We ran DFT-HSE06 on a substitutional rhenium impurity at the hafnium site in monoclinic HfO2 (P21/c) (total magnetization (μB): 2 for q = +1, 3 for q = 0) (remark: a lower electronic state was found; such energies were too low in their lab check) and found that its vertical PL energy, conduction band electron captured by the defect at q = +1 is 1.08 eV and its E_opt (vertical), electron photoionization to the conduction band from charge 0 is 4.20 eV.